Calculated properties

Sc2TiRh3 in P4/mmm, No. 123 was studied in DFT (r2SCAN), where its cell parameter a equals 3.139 angstrom, its cell parameter along the c axis equals 9.783 angstrom, its crystal density equals 7.693 g/cm^3, its average nearest-neighbour interatomic distance equals 2.718 angstrom and its minimum interatomic distance equals 2.671 angstrom. Within DFT (PBEsol), a thin (101)-oriented layer of Nb2Cu (about 8 Å thick) is found to have a cell parameter a of 5.033 angstrom, a unit-cell edge length b of 5.033 angstrom, an average nearest-neighbour interatomic distance of 2.553 angstrom and a height difference Δz between the highest and lowest atoms of 5.995 angstrom. A neutral palladium-on-cobalt antisite (Pd(Co)) (next to 2 Co, 4 Fe and 6 Pd) in Fe3Co2Pd4Ni3 in Pmm2, No. 25 (48-atom cell, from the pure elements) was studied in r2SCAN+rVV10 (remark: doubtful: it includes the strain energy of another functional's geometry), where its E_form equals -0.32 eV. Within DFT (r2SCAN), the neutral zirconium vacancy (V(Zr)) in ZrNb2MoN4 in P3m1, No. 156 (32-atom cell) is found to have an average outward relaxation of the first-neighbor shell around the defect of 0.020 angstrom and a greatest distance moved by any host atom of 0.076 angstrom. Co3Ni5 in P2/m, No. 10 was studied in DFT (r2SCAN), where its DOS near E_F (about ±0.4 eV) equals 0.941 states/eV per atom, its degree of spin polarisation around E_F equals -71.76 % and its max. atomic spin moment m_s equals 1.944 Bohr magnetons. Within hybrid DFT (HSE06), an ordered CdS0.8Se0.2(11-20) slab in R-3m, No. 166 (5.8 Å film) is found to have a work function Φ of 5.14 eV. Within PET-OMAD-S (machine-learned potential), Zr4Sn2CN in P-3m1, No. 164 (remark: without LO-TO splitting) is found to have a highest optical phonon frequency at Γ of 583 1/cm. Cadmium on the vanadium site (Cd(V)) in zircon-type LuVO4 (1 in 6) was studied in DFT (r2SCAN), where its substitution energy equals 12.49 eV. Within DFT (PBEsol), chlorine on the selenium site (Cl(Se)) (site 1 of 3) in wurtzite-stannite MgCu2SiSe4 (1 in 16) is found to have a substitution energy of 0.68 eV. Within PBEsol+D3(BJ), the (010) surface of Bi5Sb7 in Cm (19.9 Å film) is found to have an ionisation energy of 4.42 eV. A neutral strontium interstitial (Sr(i)) in Sr2PtNi3Ge4 in P-4m2, No. 115 (30-atom cell) was studied in DFT (r2SCAN), where its greatest distance moved by any host atom equals 1.377 angstrom. A neutral Ir vacancy (next to 1 Fe, 7 Ir and 4 Ru) in RuFeIr4 in Pmmm (36-atom cell, from the pure elements) was studied in hybrid DFT (HSE06) (remark: doubtful: it includes the strain energy of another functional's geometry), where its E_form equals 2.41 eV. Silicon on the gallium site (Si(Ga)) (site 3 of 8) in Ga8Te4Se3S in P1, No. 1 (1 in 16) was studied in rVV10, where its theoretical highest occupied to lowest unoccupied eigenvalue gap equals 0.000 eV. Within rev-vdW-DF2, indium on the germanium site (In(Ge)) (next to 2 S and 4 Se) in a sheet of Sn2Ge2S3Se5 (1 in 4) (remark: doubtful) is found to have a work function Φ of 6.30 eV. Within HSEsol, a Mo3RuCo2Si3(11-20) slab in P3m1, No. 156 (3.9 Å film) is found to have a theoretical VBM–CBM gap of 0.00 eV. Within r2SCAN+SOC, a HfTi2Se(110) slab in Cmcm, No. 63 (9.9 Å film) (remark: doubtful: it includes the strain energy of another functional's geometry) is found to have a surface energy of 2.02 J/m².